DFT results

Ni₂PdCo (No. 123), (1 1 0)-oriented surface, 7.3 Å film by HSE06 hybrid DFT (remark: doubtful: the run may have ended in a false, metastable or unconverged electronic or spin state) → work function 4.38 eV
Mg2ScAu4Al (R-3m) by HISS → density of states within about 0.4 eV of the Fermi level 0.283 states/eV per atom
NiPt₂Ru₃ (No. 156), (11-20)-oriented surface, 6.8 Å film by GGA-PBEsol → surface energy 2.91 J/m²
SnGaMg₄ (No. 123), (1 0 1)-oriented surface, 15.2 Å film by r2SCAN meta-GGA → mean distance to the nearest neighbour 2.791 Å, distance between the film's outermost nuclei 12.90 Å, shortest distance between two atoms 2.701 Å
Cs2Rb2HgBi2 (R-3m), (11-20) surface, 6.4 Å film by r2SCAN meta-GGA → electron affinity 1.27 eV
Ti₄SiBi₂ (No. 140), (1 0 1)-oriented surface, 11.1 Å film by HSEsol → density of states within about 0.2 eV of the Fermi level 0.534 states/eV per atom
Au3Cu2In (Cmmm) by r2SCAN meta-GGA → density of states within about 0.4 eV of the Fermi level 0.279 states/eV per atom
Al₅NiRh₂Ru₂ (No. 99), (1 1 0)-oriented surface, 8.4 Å film by GGA-PBEsol → work function 4.83 eV